{"compound": "NiRh6Ga", "space_group": "C2/m", "method": "r2SCAN", "elastic constant (C44) [GPa]": 143, "elastic constant (C55) [GPa]": 98.3, "elastic constant (C66) [GPa]": 144, "elastic constant (C15) [GPa]": -31.4, "elastic constant (C25) [GPa]": -2.9, "elastic constant (C35) [GPa]": 38.0}